{"formula": "Sc4Ru5Sn", "sg": "P4/mmm", "xc": "r2SCAN", "plasma frequency [eV]": 5.64, "rms Fermi velocity [×10⁵ m/s]": 6.00, "resistivity times mean free path [×10⁻¹⁶ Ω m²]": 10.2, "lowest plasma frequency [eV]": 3.93, "highest plasma frequency [eV]": 6.32, "resistivity times mean free path along best axis [×10⁻¹⁶ Ω m²]": 8.32}
{"formula": "CaHfCu2", "sg": "P4/mmm", "xc": "r2SCAN", "mean Bader charge (Ca) [e]": 1.28, "mean Bader charge (Hf) [e]": 1.41, "mean Bader charge (Cu) [e]": -1.35}
{"formula": "LiCrSnCl6", "sg": "P-31c", "xc": "r²SCAN+U", "formation energy [eV/atom]": -1.43}
{"formula": "Cs2Mn3I8", "sg": "C2/m", "xc": "r²SCAN+U+rVV10", "energy above hull [meV/atom]": 70, "density [g/cm³]": 4.28, "formation energy with spin-orbit coupling [eV/atom]": -1.077}
{"formula": "Li(O2)4", "sg": "R-3m", "xc": "r2SCAN", "mean Bader charge (Li) [e]": 0.91, "mean Bader charge (O) [e]": -0.11}
{"formula": "LiTl2U2S6", "sg": "C2/m", "xc": "r²SCAN+rVV10", "mean Bader charge (Li) [e]": 0.91, "mean Bader charge (Tl) [e]": 0.64, "mean Bader charge (U) [e]": 2.14, "mean Bader charge (S) [e]": -1.08}
{"formula": "ScCo3Ru3P4", "sg": "P-6m2", "xc": "r2SCAN", "electrons per atom (filled shells, Sc 3d)": 2.0, "band centre from the Fermi level (filled shells, Sc 3d) [eV]": -3.08, "electrons per atom (filled shells, Co 3d)": 7.9, "band centre from the Fermi level (filled shells, Co 3d) [eV]": -2.21, "electrons per atom (filled shells, Ru 4d)": 7.3, "band centre from the Fermi level (filled shells, Ru 4d) [eV]": -3.21}
{"formula": "La2ZnMnO6", "sg": "C2/m", "xc": "r²SCAN+U", "mean Bader basin volume (La) [Å³]": 17.4, "mean Bader basin volume (Zn) [Å³]": 7.9, "mean Bader basin volume (Mn) [Å³]": 6.5, "mean Bader basin volume (O) [Å³]": 11.5}
{"formula": "Ca3Ga4Ge4", "sg": "C2/m", "xc": "r2SCAN", "electrons per atom (filled shells, Ge 4p)": 3.1, "band centre from the Fermi level (filled shells, Ge 4p) [eV]": -3.37}
{"formula": "Ca2Cu3Al5", "sg": "Ibam", "xc": "r2SCAN", "interband ε2 (0.5 eV)": 94, "interband ε2 (0.75 eV)": 42, "interband ε2 (1 eV)": 23, "interband ε2 (1.25 eV)": 17, "interband ε2 (1.5 eV)": 16, "interband ε2 (2 eV)": 11}
{"formula": "SrMg2(AsO4)2", "sg": "P-1", "xc": "r²SCAN shifted to the HSE06 gap", "refractive index at long wavelengths": 1.69, "electronic permittivity": 2.86, "refractive index at 589 nm": 1.71, "birefringence at long wavelengths": 0.025, "birefringence at 589 nm": 0.026, "Abbe number": 58}
{"formula": "YCoCuSi2", "sg": "I-4m2", "xc": "r2SCAN", "elastic constant (C11) [GPa]": 230, "elastic constant (C12) [GPa]": 64.2, "elastic constant (C13) [GPa]": 87.4, "elastic constant (C33) [GPa]": 237, "elastic constant (C44) [GPa]": 104, "elastic constant (C66) [GPa]": 89.5}